RuCoAl2 in #123, neutral ruthenium-site vacancy, 32 atoms per supercell, pure elements as reference
functional: PBEsol
formation energy E_f: 1.72 eV

Ge3N4 in #220, neutral germanium-site vacancy, 28-atom host supercell, N-rich regime
functional: PBE
remark: doubtful
formation energy E_f: 7.66 eV

In2Ga4P3Sb3 in #25, neutral antisite indium on the gallium sublattice (next to 4 P), 24 atoms per supercell, pure elements as reference
functional: r²SCAN+D4
remark: doubtful: it includes the strain energy of another functional's geometry
formation energy E_f: 0.00 eV

rhombohedral BiFeO3 in #161, neutral bismuth-site vacancy, 30 atoms per supercell, pure elements as reference
functional: LDA
remark: doubtful: it includes the strain energy of another functional's geometry
formation energy E_f: 4.21 eV

Sc2InAlN4 in Cm, neutral Al-on-Sc antisite (site 1 of 2), 32-atom cell, from the pure elements
functional: r²SCAN+rVV10
remark: doubtful: it includes the strain energy of another functional's geometry
formation energy E_f: 2.23 eV

Cd3ZnSSe3 in #160, neutral cadmium-site vacancy, 32 atoms per supercell, pure elements as reference
functional: r²SCAN+D3(BJ)-ATM
remark: doubtful: it includes the strain energy of another functional's geometry
formation energy E_f: 4.12 eV

CdPtF6 in #148, neutral platinum-site vacancy, 32 atoms per supercell, pure elements as reference
functional: SevenNet-0 (machine-learned potential)
formation energy E_f: 9.32 eV

TiNb2TaC4 in #10, neutral titanium-site vacancy, 32 atoms per supercell, pure elements as reference
functional: r²SCAN
formation energy E_f: 5.74 eV

GeBi4Te7 in #164, neutral bismuth-site vacancy (site 1 of 2), 36 atoms per supercell, pure elements as reference
functional: LDA
remark: doubtful: it includes the strain energy of another functional's geometry
formation energy E_f: 3.11 eV

HfTi2TaSi8 in #6, neutral silicon-site vacancy (site 4 of 8), 24 atoms per supercell, pure elements as reference
functional: PBE
formation energy E_f: 0.88 eV

W3MoSe7Te in Cm, neutral Se vacancy (site 3 of 7), 24-atom cell, from the pure elements
functional: r²SCAN+rVV10
remark: doubtful: it includes the strain energy of another functional's geometry
formation energy E_f: 3.73 eV

Mo4S3Se4Te in #156, neutral antisite selenium on the molybdenum sublattice (site 3 of 4), 36 atoms per supercell, pure elements as reference
functional: rev-vdW-DF2
formation energy E_f: 5.11 eV

PbCdSnTe3 in P3m1, neutral Pb interstitial, 24-atom cell, from the pure elements
functional: rSCAN
remark: doubtful: it includes the strain energy of another functional's geometry
formation energy E_f: 1.54 eV

Ga2Al3P4As in #8, neutral antisite phosphorus on the aluminum sublattice (site 2 of 3), 30 atoms per supercell, pure elements as reference
functional: PBEsol
formation energy E_f: 2.88 eV

Al4TeSeS2, neutral selenium-site vacancy in a sheet, 32 atoms per supercell, pure elements as reference
functional: r²SCAN
formation energy E_f: 3.86 eV

AgCuGa2Se4 in #82, neutral gallium-site vacancy (site 2 of 2), 32 atoms per supercell, pure elements as reference
functional: vdW-DF
remark: doubtful: it includes the strain energy of another functional's geometry
formation energy E_f: 1.72 eV

GeSi2 in #12, neutral silicon-site vacancy (next to 2 Ge and 2 Si), 36-atom host supercell, Ge-rich regime
functional: RPBE
remark: doubtful: it includes the strain energy of another functional's geometry
formation energy E_f: 2.68 eV

BiSb3Te6 in #8, neutral tellurium-site vacancy (next to 1 Bi and 2 Sb), 30 atoms per supercell, pure elements as reference
functional: PBE+D3(BJ)
formation energy E_f: 1.53 eV

HfGeO4 in I41/a, neutral Hf vacancy, 24-atom cell, from the pure elements
functional: PBEsol
formation energy E_f: 17.10 eV

Sn3GeO8 in #71, neutral tin-site vacancy (site 1 of 2), 24 atoms per supercell, pure elements as reference
functional: MACE-MPA-0 (machine-learned potential)
formation energy E_f: 11.34 eV

GeSiN2O in #9, neutral antisite silicon on the germanium sublattice, 30 atoms per supercell, pure elements as reference
functional: MACE-MPA-0+D3(BJ) (machine-learned potential)
formation energy E_f: -2.70 eV

Ga2AlSb3 in #6, neutral antimony-site vacancy (site 4 of 6), 24 atoms per supercell, pure elements as reference
functional: rSCAN
remark: doubtful: it includes the strain energy of another functional's geometry
formation energy E_f: 3.25 eV

ε-Fe3N, neutral nitrogen self-interstitial, 24-atom host supercell, Fe-rich regime
functional: PBE
formation energy E_f: 0.55 eV

Li2TaNbO6 in R3, neutral Nb vacancy, 40-atom cell, from the pure elements
functional: SCAN
remark: doubtful: it includes the strain energy of another functional's geometry
formation energy E_f: 17.70 eV